{"compound": "HfNbMn2", "space_group": "P4/mmm, tetragonal", "system": "(1 1 0) slab, 4.3 Å slab", "method": "DFT (r2SCAN)", "electronic density of states near the Fermi level (within about 0.2 eV) [states/eV per atom]": 1.058, "spin polarisation in the vicinity of the Fermi level [%]": -28.36, "max. atomic spin moment ms [μB]": 3.066}
{"compound": "WRuNi2", "space_group": "I-4m2, tetragonal", "method": "GAM", "electronic density of states near the Fermi level (within about 0.2 eV) [states/eV per atom]": 0.915, "average electron speed at the Fermi level [10⁵ m/s]": 2.647}
{"compound": "Au3Sn2Bi2", "space_group": "C2/m, monoclinic", "method": "DFT (PBEsol)", "electronic density of states near the Fermi level (within about 0.2 eV) [states/eV per atom]": 0.392}
{"compound": "β-niobium hemicarbide", "system": "(11-20) slab, 10.8 Å slab", "method": "DFT (r2SCAN)", "electronic density of states near the Fermi level (within about 0.2 eV) [states/eV per atom]": 0.601}
{"compound": "Sr4Mg3Al", "space_group": "P4/mmm, tetragonal", "system": "(1 1 0) slab, 11.4 Å slab", "method": "DFT (r2SCAN)", "remark": "doubtful", "electronic density of states near the Fermi level (within about 0.2 eV) [states/eV per atom]": 0.964}
{"compound": "SrPdAuSi2", "space_group": "I-4m2, tetragonal", "system": "(1 0 0) slab, 8.7 Å slab", "method": "HISS", "electronic density of states near the Fermi level (within about 0.2 eV) [states/eV per atom]": 0.457}
{"compound": "CaMgAu2", "space_group": "P4/mmm", "system": "(110) surface, 12.1 Å film", "method": "hybrid DFT (HSE06)", "remark": "doubtful", "electronic density of states near the Fermi level (within about 0.2 eV) [states/eV per atom]": 0.428}
{"compound": "SrZn2Ge2", "space_group": "P4/nmm, tetragonal", "system": "(1 0 0) slab, 8.7 Å slab", "method": "HSE12s", "electronic density of states near the Fermi level (within about 0.2 eV) [states/eV per atom]": 0.271}
{"compound": "Sr2PdAuIn4", "space_group": "Amm2, orthorhombic", "system": "(0 1 0) slab, 11.4 Å slab", "method": "DFT (PBEsol)", "remark": "doubtful", "electronic density of states near the Fermi level (within about 0.2 eV) [states/eV per atom]": 0.572}
{"compound": "Hf3SnSe6Te2", "space_group": "Cm, monoclinic", "system": "2D slab, 2 ML", "method": "r²SCAN+D3(BJ)+SOC", "electronic density of states near the Fermi level (within about 0.2 eV) [states/eV per atom]": 0.151}
{"compound": "V2Ru", "space_group": "P-3m1, trigonal", "method": "DFT (PBEsol)", "electronic density of states near the Fermi level (within about 0.2 eV) [states/eV per atom]": 0.575, "Hill-averaged shear modulus GH [GPa]": 115.7, "Young's modulus E in the Hill approximation [GPa]": 302.0, "C11 [GPa]": 403.5, "C12 [GPa]": 176.5, "C13 [GPa]": 194.0}
{"compound": "Ir2CoPt", "space_group": "P4mm, tetragonal", "system": "(1 1 0) slab, 5.7 Å slab", "method": "DFT (r2SCAN)", "electronic density of states near the Fermi level (within about 0.2 eV) [states/eV per atom]": 1.170, "spin polarisation in the vicinity of the Fermi level [%]": -3.15, "max. atomic spin moment ms [μB]": 2.109}
{"compound": "BaLaNi2As2", "space_group": "P-3m1, trigonal", "method": "DFT (PBEsol)", "electronic density of states near the Fermi level (within about 0.2 eV) [states/eV per atom]": 0.469, "Hill-averaged shear modulus GH [GPa]": 38.75, "Young's modulus E in the Hill approximation [GPa]": 100.8, "C11 [GPa]": 148.2, "C12 [GPa]": 75.40, "C13 [GPa]": 50.29}
{"compound": "LaYBi", "space_group": "I4/mmm", "method": "SOGGA", "electronic density of states near the Fermi level (within about 0.2 eV) [states/eV per atom]": 1.049}
{"compound": "Y6C2PS3", "space_group": "C2/m, monoclinic", "system": "(0 1 0) slab, 5.6 Å slab", "method": "DFT (r2SCAN)", "electronic density of states near the Fermi level (within about 0.2 eV) [states/eV per atom]": 0.271}
{"compound": "B19 MoRh", "system": "(0 0 1) slab, 4.8 Å slab", "method": "hybrid DFT (HSE06)", "electronic density of states near the Fermi level (within about 0.2 eV) [states/eV per atom]": 1.084}
{"compound": "Pt3Pd2Zn4", "space_group": "P-3m1", "system": "(11-20) surface, 8.5 Å film", "method": "OFR2", "electronic density of states near the Fermi level (within about 0.2 eV) [states/eV per atom]": 0.340}
{"compound": "Pt6Ge3Si", "space_group": "Amm2, orthorhombic", "method": "BEEF-vdW", "electronic density of states near the Fermi level (within about 0.2 eV) [states/eV per atom]": 0.401}
{"compound": "Sc3Pt4In", "space_group": "R-3m, rhombohedral", "method": "HSE12s", "electronic density of states near the Fermi level (within about 0.2 eV) [states/eV per atom]": 0.382}
{"compound": "Nb2VMo", "space_group": "Fm-3m, cubic", "system": "(1 1 0) slab, 11.2 Å slab", "method": "DFT-LDA", "electronic density of states near the Fermi level (within about 0.2 eV) [states/eV per atom]": 1.218}
{"compound": "YRu2CP", "space_group": "Cmcm, orthorhombic", "system": "(1 0 0) slab, 7.5 Å slab", "method": "r²SCAN+SOC", "electronic density of states near the Fermi level (within about 0.2 eV) [states/eV per atom]": 0.661}
{"compound": "HfCoAl2", "system": "slab model of the (001) surface, thickness ≈ 13 Å, indices referred to the ordered cell, Sn substituted for the outermost Al", "method": "hybrid DFT (HSE06)", "electronic density of states near the Fermi level (within about 0.2 eV) [states/eV per atom]": 0.474}
{"compound": "PdNiTe", "space_group": "Pnma", "system": "(010) surface, 5.6 Å film", "method": "DFT (r2SCAN)", "electronic density of states near the Fermi level (within about 0.2 eV) [states/eV per atom]": 0.653}
{"compound": "DyCuSb2", "space_group": "P4/nmm", "method": "r²SCAN+SOC", "electronic density of states near the Fermi level (within about 0.2 eV) [states/eV per atom]": 0.749, "max. atomic spin moment ms [μB]": 4.499, "magnitude of the largest atomic orbital magnetic moment [μB]": 0.853}